Computed values

When the (110) surface of NiTaO4 [I41md] (7.0 Å film) is calculated with HSE06, the electron affinity χ is 6.88 eV.
We ran HSE06+D3(BJ) on a two-dimensional crystal of HfTiSe4 [C2/m] (2 layers) and found that its electron affinity χ is 5.17 eV.
When the (001) surface of KAuI4 [P21/c] (20.3 Å film) is calculated with PBEsol, the electron affinity χ is 4.96 eV.
We ran PBEsol on the (11-20) face of LiDySe2 [R-3m] (4.0 Å film) and found that its electron affinity χ is 4.92 eV.